Benchmark for HfVSi (P4/nmm)

Lattice constant c. Calculations give 7.144 Å with DFT-r2SCAN. Experiment gives 7.135 Å (PbFCl type).

Lattice constant a. Calculations give 3.645 Å with DFT-r2SCAN. Measurements give 3.662 Å (PbFCl type).